DFT results

## monoclinic AgCu$_3$O$_2$ (P2), in the InCu$_3$O$_2$ lattice
MACE-MPA-0+D3(BJ) (machine-learned potential) results
remark: doubtful: it relaxed to a cell whose proportions differ from the given one's by over 8%
softest optical mode frequency at q = 0 (negative if unstable): 34.72 cm⁻¹

## Ir2CuAl6 (P-3m1)
r2SCAN+SOC results
atomic volume: 16.5 Å^3/atom